DFT results

Crystal & Space group & Case & Theory & Remark & Magnetization M [Bohr magnetons per atom] \\
\hline
Mo3VS8 & P-6m2 & at p = 3 GPa & rev-vdW-DF2+SOC & - & 0.0 \\
CoCrF6 & R-3 & - & AM05 & doubtful: the run may have ended in a false, metastable or unconverged electronic or spin state & 0.0 \\
La2MnCuSi4 & Amm2 & - & LDA & - & 0.3 \\
RuCo2NiSi2 & P3m1 & - & r²SCAN & - & 0.4 \\
Fe3Pt2PdNi6 & Pmm2 & - & LDA & - & 1.1 \\
Co3Ni3In2 & R3m & - & BEEF-vdW & - & 0.6 \\
ErP (erbium monophosphide) & Fm-3m & (110) in-plane biaxial strain of +3.6% & r²SCAN & not the ground state & 1.5 \\
HfFeBC & P4/nmm & +3% biaxial strain in the (001) plane & r²SCAN & not the ground state & 0.4 \\